Computed values

Formula  Case  lab value  Theory  Work function [eV]
hexagonal close-packed Ru  (10-10) slab, 11.8 Å slab  work function 4.6 eV (single crystal, (10-10) face, recommended from several methods)  PBEsol  4.68